Computed values

| Compound | System | Functional | Remark | Result |
|---|---|---|---|---|
| low-density a-InGaZnO4 (ρ = 4.75 g/cm³) | Ga atom (bonded to 4 O; 3.10 Å from the defect) at interstitial H (charge -1; as a hydroxyl; nearest metals Zn at 2.4 Å, In at 2.5 Å, Zn at 2.5 Å, Zn at 2.9 Å and Ga at 3.1 Å) | LAK on r2SCAN geometries | such values missed their lab check; a learned potential made the glass; metals trap two of the electrons, and in HSE06 such forms are almost never as stable as charge +1 | gallium-71 quadrupolar coupling C_Q -22.5 MHz |
| amorphous indium-gallium oxide (1:2 In:Ga) | Ga atom (bonded to 4 O at 1.83 to 1.98 Å), defect-free, quenched sample 2 | r2SCAN with semicore states | such values missed their lab check; a learned potential made the glass | gallium-71 quadrupolar coupling C_Q 30.7 MHz |
| amorphous In-Ga-Zn-O (In:Ga:Zn = 2:1:1) | Ga atom (bonded to 4 O at 1.82 to 1.94 Å), defect-free, quenched sample 2 | r2SCAN with semicore states | such values missed their lab check; a learned potential made the glass | gallium-71 quadrupolar coupling C_Q 19.6 MHz |
| amorphous In-Ga-Zn-O (In:Ga:Zn = 1:3:2) | Ga atom (bonded to 4 O; to 5 O without the defect; 2.17 Å from the defect) at an O vacancy (charge +2; the missing O was bonded to 1 In and 3 Ga; nearest metals Ga at 2.2 Å, In at 2.3 Å, Ga at 2.5 Å, Ga at 2.6 Å and Ga at 3.0 Å) | r2SCAN | such values missed their lab check; a learned potential made the glass | gallium-71 quadrupolar coupling C_Q -13.6 MHz; η_Q 0.56 |